FeZr2B3 [P63/mmc, No. 194] by r2SCAN → formation energy 0.00 eV per atom
Na2S2O6 [P21/c, No. 14] by PBE → calculated lowest direct bandgap 4.92 eV
Sn3Ti2Zr3C [P63/mcm, No. 193] by PBEsol → magnetic moment 0.00 μ_B/atom
Hg2CdO6S [P-1, No. 2] by r2SCAN → crystal density 7.21 g/cm³, E_compound − E_competing phases -31 meV atom⁻¹, E_coh per atom 3.31 eV per atom